formula; case; functional; remark; result
initially bare α-Al2O3(0001), after replacing 7.3 O per nm² by S; simulation cell with a 1.37 nm² cross-section parallel to the surface; r²SCAN+rVV10; a rebuilt layer, which a real surface needn't reach; "mean Bader charge before the modification (lifted surface Al bonded to 3 S of the added atoms) 2.57 e; mean Bader charge after the modification (lifted surface Al bonded to 3 S of the added atoms) 2.42 e; mean length of the intact back bonds to O before the modification (lifted surface Al bonded to 3 S of the added atoms) 1.687 Å; mean length of the intact back bonds to O after the modification (lifted surface Al bonded to 3 S of the added atoms) 1.775 Å"
initially clean Au(111) after adsorption of 4.6 O atoms per nm²; simulation cell with a 0.87 nm² cross-section parallel to the surface; r²SCAN+rVV10; a rebuilt layer, which a real surface needn't reach; "mean Bader charge before the modification (surface Au bonded to 1 O of the added atoms) -0.03 e; mean Bader charge after the modification (surface Au bonded to 1 O of the added atoms) 0.20 e; mean length of the intact back bonds to Au before the modification (surface Au bonded to 1 O of the added atoms) 2.905 Å; mean length of the intact back bonds to Au after the modification (surface Au bonded to 1 O of the added atoms) 2.893 Å"
SiO2(0001) α-quartz surface bearing 9.7 F atoms per square nanometre, after each of 2.8 O atoms per square nanometre was swapped for 2 F atoms; simulation cell with a 1.44 nm² cross-section parallel to the surface; r²SCAN+rVV10; -; "mean Bader charge before the modification (surface Si bonded to 1 F of the added atoms) 3.37 e; mean Bader charge after the modification (surface Si bonded to 1 F of the added atoms) 3.39 e; mean length of the intact back bonds to O before the modification (surface Si bonded to 1 F of the added atoms) 1.610 Å; mean length of the intact back bonds to O after the modification (surface Si bonded to 1 F of the added atoms) 1.602 Å"
β-Si3N4(0001) bearing 6.0 OH and 6.0 NH per nm², following the adsorption of 4.0 HCl per nm²; simulation cell with a 1.50 nm² cross-section parallel to the surface; r²SCAN+rVV10; "a rebuilt layer, which a real surface needn't reach; the starting surface has a lower form"; "mean Bader charge before the modification (lifted surface N bonded to 3 H of the added atoms) -2.01 e; mean Bader charge after the modification (lifted surface N bonded to 3 H of the added atoms) -1.13 e"
GaN(10-10), with one OH on each top Ga and one H on each top N, after adsorbing 4.1 HF per nm²; 0.99 nm² cell; r²SCAN+rVV10; a rebuilt layer, which a real surface needn't reach; "mean Bader charge before the modification (surface Ga bonded to 2 F of the added atoms) 1.75 e; mean Bader charge after the modification (surface Ga bonded to 2 F of the added atoms) 1.87 e; mean length of the intact back bonds to N before the modification (surface Ga bonded to 2 F of the added atoms) 1.946 Å; mean length of the intact back bonds to N after the modification (surface Ga bonded to 2 F of the added atoms) 1.990 Å"
Br-covered CoSi2(111), Si-Co-Si trilayer terminated (8.2 Br per nm², starting from the bare surface); simulation cell with a 1.10 nm² cross-section parallel to the surface; r²SCAN+rVV10; -; "mean Bader charge before the modification (surface Si bonded to 1 Br of the added atoms) 0.41 e; mean Bader charge after the modification (surface Si bonded to 1 Br of the added atoms) 0.91 e; mean length of the intact back bonds to Co before the modification (surface Si bonded to 1 Br of the added atoms) 2.264 Å; mean length of the intact back bonds to Co after the modification (surface Si bonded to 1 Br of the added atoms) 2.388 Å"
initially unpassivated silicon (111), 2×2 adatom model with rest atoms, after adsorbing 11.7 bromine atoms per nm²; simulation cell with a 1.53 nm² cross-section parallel to the surface; r²SCAN+rVV10; "a rebuilt layer, which a real surface needn't reach; this coverage is unstable against its neighbours, or a lower structure was missed"; "mean Bader charge before the modification (lifted surface Si bonded to 3 Br of the added atoms) 0.13 e; mean Bader charge after the modification (lifted surface Si bonded to 3 Br of the added atoms) 1.95 e"
initially bare NiSi(010), in the setting Pnma, whose b is the shortest axis, after adsorbing 10.6 S per nm²; 1.13 nm² cell; r²SCAN+rVV10; "a rebuilt layer, which a real surface needn't reach; the starting surface has a lower form"; "mean Bader charge before the modification (surface Si bonded to 1 S of the added atoms) 0.28 e; mean Bader charge after the modification (surface Si bonded to 1 S of the added atoms) 1.08 e; mean length of the intact back bonds to Ni, Si before the modification (surface Si bonded to 1 S of the added atoms) 2.349 Å; mean length of the intact back bonds to Ni, Si after the modification (surface Si bonded to 1 S of the added atoms) 2.343 Å"
initially bare diamond(100), with symmetric dimers (2×1), after adsorbing 4.0 HCl per nm²; simulation cell with a 1.01 nm² cross-section parallel to the surface; r²SCAN+rVV10; r2SCAN+rVV10's magnetism here may be an artefact; "mean Bader charge before the modification (surface C bonded to 1 Cl of the added atoms) -0.04 e; mean Bader charge after the modification (surface C bonded to 1 Cl of the added atoms) 0.14 e; mean length of the intact back bonds to C before the modification (surface C bonded to 1 Cl of the added atoms) 1.470 Å; mean length of the intact back bonds to C after the modification (surface C bonded to 1 Cl of the added atoms) 1.561 Å"